DFT results

Formula & Case & Method & Remark & Result \\
\hline
Si(001)-2×1 with adsorbed H on all spectator sites & band of the Ge-C stretch of CH3 bonded to Ge (one mode per cell) at the reacting site after the step SiH3CH3(g) → SiH3* + CH3* (at neighbouring atoms of two dimers in one row (bare Ge and bare Ge)), in-plane cell area of 2.4 nm² & rev-vdW-DF2 & not checked against measurements; the product may have lower forms & IR intensity per cell with the field normal to the surface 2.2 km/mol \\
a-SiO$_{2}$ surface at a coverage of 4.1 OH/nm² & band of the bend of OH bonded to Si (the 2nd highest in wavenumber of 3 such; one mode per cell) at the reacting site before the step O-H* + SiH3(NiPr2) → O-SiH3* + HNiPr2, in-plane cell area of 1.5 nm² & PBEsol & not checked against measurements; one small patch, and a learned potential made the glass; rough, from few k-points & in-plane infrared intensity I$_{x}$ + I$_{y}$ per cell 25 km/mol \\